Computed values

CuTiS2 (R3m, rhombohedral) by DFT-PBEsol -> cell volume per atom 16 Å^3/atom
ordered K0.5Na0.5H (P6_3/mmc, hexagonal) by r2SCAN+rVV10 -> formation energy -0.3 eV per atom
YAl2Si2 (P-3m1, trigonal) by DFT-PBEsol -> Allen–Dynes logarithmic average frequency 20.9 meV, λ⟨ω²⟩ 208 meV²
YbCu2Si2 (I4/mmm, tetragonal) by DFT-r2SCAN -> minimum over directions of the r2SCAN phonon-limited resistivity ρ at 300 K 7.30 micro-ohm cm
Li2AlSb (F-43m, cubic) by DFT-PBEsol -> density ρ 3.38 g/cm^3, density of states at the Fermi energy 0.31 per eV per atom
ordered CaSn0.5Ge0.5Te2 (Cm, monoclinic) by DFT-r2SCAN -> magnetic moment 0.0 Bohr magnetons per atom
BaPbSb (R-3m) by r2SCAN+rVV10 -> cell volume per atom 43 Å^3/atom
cubic antiperovskite Ca3SbN, start: r²SCAN by G0W0@r2SCAN -> minimum direct G0W0 band gap (r2SCAN starting point) 1.49 eV, energy of the minimum direct gap above Eg in r²SCAN-based G₀W₀ 0.00 eV
K4SrSi3O9 (Ama2) by DFT-r2SCAN -> formation energy -2.8 eV per atom
BaIrSi3 (I4mm, tetragonal) by linear response in r2SCAN -> electron-phonon interaction constant λ 0.48
BaGe3Te4 (R-3m, rhombohedral) by r2SCAN+rVV10 -> formation energy -0.5 eV per atom
TiNbSbO6 (P2_1/c, monoclinic) by an independent-particle absorption spectrum (r2SCAN, shifted to HSE06's gap) -> birefringence (λ = 589 nm) 0.234, refractive index at 589 nm 2.64, computed optical absorption edge minus bandgap 0.15 eV
Pb2YOF5 (Imm2, orthorhombic) by DFT-PBEsol -> formation energy -2.8 eV per atom
K2Bi7 (P-3m1) by DFT-r2SCAN -> formation energy -0.2 eV per atom
BaZr(BO3)2 (R-3, rhombohedral) by DFT-HSE06 -> computed bandgap 6.1 eV
Be2AlF7 (P2_1, monoclinic) by r2SCAN+rVV10 -> density ρ 2.54 g/cm^3, ΔE vs. competing phases 25 meV atom⁻¹, cohesive energy per atom 5.43 eV per atom